DFT results

CoPtSi2, (010) film, about 12 Å thick (on the ordered crystal's own axes), with Ir for the outermost Pt by vdW-DF-cx → near-Fermi-level density of states (DOS, window half-width ≈ 0.2 eV) 0.351 states/eV per atom
Hf2MoPb2Zr in Immm by r2SCAN+SOC → near-Fermi-level density of states (DOS, window half-width ≈ 0.2 eV) 0.420 states/eV per atom
FeNiTe2 in P-3m1, (11-20) surface, 5.8 Å thick film by PBE+rVV10L (remark: doubtful) → near-Fermi-level density of states (DOS, window half-width ≈ 0.2 eV) 1.137 states/eV per atom
Ag3Ni2, (100) film, ≈8 Å thick, Ag → Au substitution at the outermost Ag sites by DFT-PBEsol (remark: doubtful) → near-Fermi-level density of states (DOS, window half-width ≈ 0.2 eV) 0.956 states/eV per atom, spin polarisation of the electronic states near the Fermi level -50.04 %
C4MoNbZr2 in C2/m, (010) surface, 8.0 Å thick film by DFT-PBEsol → near-Fermi-level density of states (DOS, window half-width ≈ 0.2 eV) 0.388 states/eV per atom
Ga4In in P4/nbm, (100) surface, 5.7 Å thick film by DFT-PBE → near-Fermi-level density of states (DOS, window half-width ≈ 0.2 eV) 0.419 states/eV per atom
GeSiTi2 in P-6m2, (010) surface, 3.5 Å thick film by DFT-r2SCAN (remark: doubtful) → near-Fermi-level density of states (DOS, window half-width ≈ 0.2 eV) 0.375 states/eV per atom
Cu2Ge2La in I4/mmm, (100) surface, 4.2 Å thick film by DFT-PBE (remark: doubtful) → near-Fermi-level density of states (DOS, window half-width ≈ 0.2 eV) 0.355 states/eV per atom